compound; symmetry; method; result
K2Na4Be2O5; P42/mnm; r²SCAN; "occupation n_3p per K atom 5.9; mean energy of the filled potassium 3p states measured from the valence band edge -12.95 eV; occupation n_2p per O atom 5.2; mean energy of the filled oxygen 2p states measured from the valence band edge -1.40 eV"
BaPr2MnS5; I4/mcm; r²SCAN; "occupation n_5p per Ba atom 6.0; mean energy of the filled barium 5p states measured from the valence band edge -12.71 eV; occupation n_5d per Pr atom 1.8; occupation n_3d per Mn atom 5.4; mean energy of the filled manganese 3d states measured from the valence band edge -2.52 eV; occupation n_3p per S atom 4.9"
Y2MgGe2; P4/mbm; r²SCAN; "occupation n_4d per Y atom 2.2; centroid of the occupied Y 4d PDOS (E_F = 0) -2.11 eV; occupation n_4s per Ge atom 1.4; centroid of the occupied Ge 4s PDOS (E_F = 0) -8.81 eV; occupation n_4p per Ge atom 3.3; centroid of the occupied Ge 4p PDOS (E_F = 0) -2.67 eV"
Tl3ScSb2Te6; C2/m; r²SCAN+rVV10; "occupation n_6s per Tl atom 1.9; mean energy of the filled thallium 6s states measured from the valence band edge -5.29 eV; occupation n_6p per Tl atom 1.1; occupation n_3d per Sc atom 1.7; mean energy of the filled scandium 3d states measured from the valence band edge -2.22 eV; occupation n_5s per Sb atom 1.9"
NaCu2MnCl6; C2/c; r²SCAN+U; "occupation n_3d per Cu atom 9.6; centroid of the occupied Cu 3d PDOS (E_F = 0) -1.34 eV; occupation n_3d per Mn atom 5.2; centroid of the occupied Mn 3d PDOS (E_F = 0) -3.67 eV; occupation n_3p per Cl atom 5.6; centroid of the occupied Cl 3p PDOS (E_F = 0) -3.25 eV"
ZrTi4Co5; P4/mmm; r²SCAN; "occupation n_4d per Zr atom 3.3; centroid of the occupied Zr 4d PDOS (E_F = 0) -2.36 eV; occupation n_3d per Ti atom 2.9; centroid of the occupied Ti 3d PDOS (E_F = 0) -2.32 eV; occupation n_3d per Co atom 7.8; centroid of the occupied Co 3d PDOS (E_F = 0) -2.58 eV"
ordered YNi2Ge0.5Si1.5; P-4m2; r²SCAN; "occupation n_4d per Y atom 2.2; centroid of the occupied Y 4d PDOS (E_F = 0) -2.91 eV; occupation n_3d per Ni atom 8.9; centroid of the occupied Ni 3d PDOS (E_F = 0) -2.38 eV; occupation n_4s per Ge atom 1.4; centroid of the occupied Ge 4s PDOS (E_F = 0) -9.55 eV"
Ra2LaMoO6; C2/m; r²SCAN+U; "occupation n_5d per La atom 1.4; mean energy of the filled lanthanum 5d states measured from the valence band edge -3.90 eV; occupation n_4f per La atom 0.3; mean energy of the filled lanthanum 4f states measured from the valence band edge -2.81 eV; occupation n_4d per Mo atom 3.5; mean energy of the filled molybdenum 4d states measured from the valence band edge -4.68 eV"
Hf2TiSi2; P4/mbm; r²SCAN; "occupation n_5d per Hf atom 3.3; centroid of the occupied Hf 5d PDOS (E_F = 0) -2.31 eV; occupation n_3d per Ti atom 2.9; centroid of the occupied Ti 3d PDOS (E_F = 0) -1.23 eV; occupation n_3p per Si atom 3.0; centroid of the occupied Si 3p PDOS (E_F = 0) -3.35 eV"
Ba5Sr2Ca; Pmc21; r²SCAN; "occupation n_5p per Ba atom 6.0; centroid of the occupied Ba 5p PDOS (E_F = 0) -14.67 eV"
NaMn6(P3O10)(P2O7)2; P21/m; r²SCAN+U; "occupation n_3d per Mn atom 5.2; mean energy of the filled manganese 3d states measured from the valence band edge -2.19 eV; occupation n_3p per P atom 1.1; mean energy of the filled phosphorus 3p states measured from the valence band edge -6.70 eV; occupation n_2p per O atom 5.1; mean energy of the filled oxygen 2p states measured from the valence band edge -4.40 eV"
CaNiAl3; I4mm; r²SCAN; "occupation n_3d per Ni atom 9.0; centroid of the occupied Ni 3d PDOS (E_F = 0) -1.91 eV; occupation n_3p per Al atom 2.4; centroid of the occupied Al 3p PDOS (E_F = 0) -2.84 eV"
CaInGaSn; Pmmm; r²SCAN; "occupation n_5s per In atom 1.3; centroid of the occupied In 5s PDOS (E_F = 0) -5.11 eV; occupation n_5p per In atom 2.0; centroid of the occupied In 5p PDOS (E_F = 0) -3.24 eV; occupation n_4s per Ga atom 1.5; centroid of the occupied Ga 4s PDOS (E_F = 0) -5.30 eV"
LiCN; Pnma; r²SCAN; "occupation n_2p per C atom 2.4; mean energy of the filled carbon 2p states measured from the valence band edge -0.98 eV; occupation n_2p per N atom 3.8; mean energy of the filled nitrogen 2p states measured from the valence band edge -1.78 eV"
SrPd3Ge; Imma; r²SCAN; "occupation n_4d per Pd atom 9.4; centroid of the occupied Pd 4d PDOS (E_F = 0) -2.94 eV; occupation n_4s per Ge atom 1.4; centroid of the occupied Ge 4s PDOS (E_F = 0) -9.29 eV; occupation n_4p per Ge atom 3.0; centroid of the occupied Ge 4p PDOS (E_F = 0) -3.29 eV"
Ca2Cr(PO4)2·2H2O; P-1; r²SCAN+U; "occupation n_3d per Cr atom 4.4; mean energy of the filled chromium 3d states measured from the valence band edge -1.72 eV; occupation n_1s per H atom 0.4; mean energy of the filled hydrogen 1s states measured from the valence band edge -9.81 eV; occupation n_3p per P atom 1.0; mean energy of the filled phosphorus 3p states measured from the valence band edge -7.31 eV"
Ti2Ir2BiAs; Pm; r²SCAN; "occupation n_3d per Ti atom 2.8; mean energy of the filled titanium 3d states measured from the valence band edge -1.89 eV; occupation n_5d per Ir atom 8.1; mean energy of the filled iridium 5d states measured from the valence band edge -3.08 eV; occupation n_6s per Bi atom 1.7; mean energy of the filled bismuth 6s states measured from the valence band edge -11.81 eV"
Y3UO7; Cmcm; r²SCAN+U; "occupation n_4d per Y atom 1.1; mean energy of the filled yttrium 4d states measured from the valence band edge -3.42 eV; occupation n_6d per U atom 1.6; mean energy of the filled uranium 6d states measured from the valence band edge -4.67 eV; occupation n_5f per U atom 2.6; mean energy of the filled uranium 5f states measured from the valence band edge -1.85 eV"
Mn3CoRh2As3; Amm2; r²SCAN; "occupation n_3d per Mn atom 5.5; centroid of the occupied Mn 3d PDOS (E_F = 0) -3.35 eV; occupation n_3d per Co atom 8.0; centroid of the occupied Co 3d PDOS (E_F = 0) -2.05 eV; occupation n_4d per Rh atom 8.4; centroid of the occupied Rh 4d PDOS (E_F = 0) -3.08 eV"
ordered Hf0.5Ti0.5Mo2; F-43m; r²SCAN; "occupation n_5d per Hf atom 2.9; centroid of the occupied Hf 5d PDOS (E_F = 0) -1.76 eV; occupation n_3d per Ti atom 2.7; centroid of the occupied Ti 3d PDOS (E_F = 0) -1.32 eV; occupation n_4d per Mo atom 5.3; centroid of the occupied Mo 4d PDOS (E_F = 0) -2.41 eV"
MgAu2Ga3; Immm; r²SCAN; "occupation n_5d per Au atom 9.6; centroid of the occupied Au 5d PDOS (E_F = 0) -5.53 eV; occupation n_4s per Ga atom 1.3; centroid of the occupied Ga 4s PDOS (E_F = 0) -6.40 eV; occupation n_4p per Ga atom 2.3; centroid of the occupied Ga 4p PDOS (E_F = 0) -3.89 eV"
KBr4; P-1; r²SCAN+rVV10; "occupation n_3p per K atom 6.0; mean energy of the filled potassium 3p states measured from the valence band edge -12.42 eV; occupation n_4p per Br atom 5.2; mean energy of the filled bromine 4p states measured from the valence band edge -1.83 eV"
VRh3Zn2; Cmmm; r²SCAN; "occupation n_3d per V atom 3.7; centroid of the occupied V 3d PDOS (E_F = 0) -3.11 eV; occupation n_4d per Rh atom 8.5; centroid of the occupied Rh 4d PDOS (E_F = 0) -3.06 eV; occupation n_3d per Zn atom 10; centroid of the occupied Zn 3d PDOS (E_F = 0) -7.36 eV"
Tl2Sn2Si2O7; P-3m1; r²SCAN; "occupation n_5p per Sn atom 1.3; mean energy of the filled tin 5p states measured from the valence band edge -3.09 eV; occupation n_3p per Si atom 0.9; mean energy of the filled silicon 3p states measured from the valence band edge -5.31 eV; occupation n_2p per O atom 5.1; mean energy of the filled oxygen 2p states measured from the valence band edge -3.60 eV"
YScAl3Si2; Cm; r²SCAN; "occupation n_3p per Si atom 3.0; centroid of the occupied Si 3p PDOS (E_F = 0) -3.70 eV"
TlAtO3; R3m; r²SCAN; "occupation n_6s per Tl atom 1.9; mean energy of the filled thallium 6s states measured from the valence band edge -3.06 eV; occupation n_6p per Tl atom 0.5; mean energy of the filled thallium 6p states measured from the valence band edge -2.79 eV; occupation n_6p per At atom 2.0; mean energy of the filled astatine 6p states measured from the valence band edge -5.29 eV"
BaPt2Ge2; I4/mmm; r²SCAN; "occupation n_5p per Ba atom 6.0; centroid of the occupied Ba 5p PDOS (E_F = 0) -13.16 eV; occupation n_5d per Pt atom 9.0; centroid of the occupied Pt 5d PDOS (E_F = 0) -3.45 eV; occupation n_4s per Ge atom 1.6; centroid of the occupied Ge 4s PDOS (E_F = 0) -8.62 eV"
Zr4AgSi4; C2/m; r²SCAN; "occupation n_4d per Zr atom 3.2; centroid of the occupied Zr 4d PDOS (E_F = 0) -2.11 eV; occupation n_4d per Ag atom 9.6; centroid of the occupied Ag 4d PDOS (E_F = 0) -5.88 eV; occupation n_3p per Si atom 3.0; centroid of the occupied Si 3p PDOS (E_F = 0) -3.57 eV"
TaMnCo4; F-43m; r²SCAN; "occupation n_5d per Ta atom 4.2; centroid of the occupied Ta 5d PDOS (E_F = 0) -2.99 eV; occupation n_3d per Mn atom 5.6; centroid of the occupied Mn 3d PDOS (E_F = 0) -2.74 eV; occupation n_3d per Co atom 7.8; centroid of the occupied Co 3d PDOS (E_F = 0) -2.83 eV"
Sr3Pd8In; R3m; r²SCAN; "occupation n_4d per Pd atom 9.5; centroid of the occupied Pd 4d PDOS (E_F = 0) -2.54 eV; occupation n_5s per In atom 1.5; centroid of the occupied In 5s PDOS (E_F = 0) -4.84 eV; occupation n_5p per In atom 1.8; centroid of the occupied In 5p PDOS (E_F = 0) -3.02 eV"
CaAl12O19 (calcium hexaaluminate); P6_3mc; r²SCAN; "occupation n_3p per Al atom 0.7; mean energy of the filled aluminum 3p states measured from the valence band edge -4.42 eV; occupation n_2p per O atom 5.2; mean energy of the filled oxygen 2p states measured from the valence band edge -3.22 eV"
Hg2PaF6; P-31m; r²SCAN; "occupation n_2p per F atom 5.4; centroid of the occupied F 2p PDOS (E_F = 0) -4.13 eV"